Zr5Se4 (I4/m, #87); r²SCAN; ρ_calc 6.404 g/cc; nearest-neighbor distance averaged over all atoms 2.775 Å; lattice parameter along the a axis 10.46 Å; lattice parameter c 3.661 Å; average distance from the Zr site to its first coordination shell 2.969 Å
Zn6CdSe7 (R3m, #160); HSE; lattice parameter along the a axis 4.070 Å; lattice parameter c 70.11 Å; ρ_calc 5.239 g/cc; nearest-neighbor distance averaged over all atoms 2.477 Å